According to r2SCAN+rVV10, ZnGa2SnAs4 in I-4 has a shear modulus of 41 GPa and a Young's modulus of 104 GPa. According to r2SCAN meta-GGA, Cu2GeTeSe2 in Imm2 has a shear modulus of 29 GPa and a Young's modulus of 75 GPa. According to r2SCAN meta-GGA, Ti5Os2O2 in #139 has a shear modulus of 138 GPa and a Young's modulus of 345 GPa. Measurements on CaZrO3 (Pnma) find a Young's modulus of 180 GPa (ceramic). At the r2SCAN meta-GGA level, CaZrO3 in #148 shows a shear modulus of 63 GPa and a Young's modulus of 164 GPa.